First-principles data

At the r²SCAN+U level, Ca2TaVO6 in P21/c shows a mean spins with what they induce (V) of 2 μB. According to r²SCAN, Fe8Hf3Sc in R3m, rhombohedral has a resistivity times mean free path along worst axis of 18.4 ×10⁻¹⁶ Ω m² and a spin polarisation of current of 8 %. At the r²SCAN+rVV10 level, AsOCl in P21/c shows a hole mass (at 2° from c) of 0.40 m_e, a hole mass (along b) of 1.4 m_e and a hole mass (at 2° from the normal to the bc plane) of 4.9 m_e. According to r²SCAN, Au2HfMg in P4/mmm, tetragonal has a width of hyperbolic range of 0.00 eV and a mean interband ε2 from 800 to 2500 nm of 29. At the r²SCAN level, K3NaO6Se2 in P-3m1, trigonal shows a hole mass (in the ab plane) of 14 m_e and a hole mass (along c) of 7.8 m_e. At the r²SCAN shifted to the HSE06 gap level, Al2O3 in Pm, monoclinic shows a refractive index at long wavelengths of 1.60, an electronic permittivity of 2.57, a refractive index at 589 nm of 1.61, a birefringence at long wavelengths of 0.018, a birefringence at 589 nm of 0.018 and a Abbe number of 75. As measured, Al2O3 (amorphous) has an electronic permittivity of 3.2. As measured, Al2O3 (phase not stated) has a size of the birefringence of 0.008. As measured, Al2O3 (sapphire, R-3c) has a refractive index of 1.76 (birefringent). According to r²SCAN+rVV10, Br2O2Os in I4/mmm, tetragonal has a sizes of spin moments (with spin-orbit coupling, Os) of 0.13 μB. At the r²SCAN level, Mn2Fe(CN)6 in P-31m shows a field gradient Vzz (C) of -6.69 ×10²¹ V/m², a field gradient's asymmetry (C) of 0.16, a field gradient Vzz (N) of -4.60 ×10²¹ V/m², a field gradient's asymmetry (N) of 0.02, a quadrupole coupling size (N) of 2.27 MHz and a highest NQR line (N) of 1.71 MHz. According to r²SCAN+rVV10, C11H11NO4S in P-1, triclinic has an electrons per atom (filled shells, N 2p) of 3.4, a band centre from the valence band top (filled shells, N 2p) of -4.62 eV, an electrons per atom (filled shells, S 3p) of 1.5 and a band centre from the valence band top (filled shells, S 3p) of -7.44 eV. At the r²SCAN+U shifted to the HSE06 gap level, MgO8Ti4 in P1, triclinic shows a calculated onset above band gap of 0.05 eV, an onset of direct absorption at 10 per μm of 1.60 eV, a direct absorption at 589 nm of 17 per μm and an efficiency of an ideal solar cell 0.5 μm thick by direct absorption of 29.7 %. According to r²SCAN, AgAu7In2Sb2 in C2/m, monoclinic has a unscreened plasma energy of free electrons of 5.53 eV, a least unscreened plasma energy over polarisations of 3.73 eV, a plasmonic quality −ε1/ε2 at 633 nm of 1.5, a sunlight absorbed by an opaque piece of 21 %, a daylight through a 10 nm film of 27 % and a width of hyperbolic range of 0.00 eV. At the r²SCAN level, OSbSc2 in Pmmn, orthorhombic shows an elastic constant (C11) of 144 GPa, an elastic constant (C12) of 140 GPa, an elastic constant (C13) of 51.9 GPa, an elastic constant (C22) of 159 GPa, an elastic constant (C23) of 27.2 GPa and an elastic constant (C33) of 201 GPa.